Computed values

## Ag3 Br4 Li1 [P-43m]
r2SCAN+rVV10 results
atomic volume: 28.2 Å3/atom

## Cu1 Li2 O4 Ta1 [P21/c]
r²SCAN results
atomic volume: 10.5 Å3/atom

## In4 S4 Se1 Zn1 [R3m]
r2SCAN+rVV10 results
atomic volume: 25.9 Å3/atom

## AuICl4 [C2/m]
rev-vdW-DF2 results
atomic volume: 30.4 Å3/atom

## Bi1 Cl1 [C2/m]
r2SCAN+D4 results
atomic volume: 32.0 Å3/atom

## MgZrH4 [P4/mmm]
r²SCAN results
atomic volume: 8.8 Å3/atom

## ordered Cs0.25Rb0.75TaO3 [R3m]
r²SCAN results
atomic volume: 13.6 Å3/atom

## Ag4 Yb1 [I4/m]
r²SCAN results
atomic volume: 19.3 Å3/atom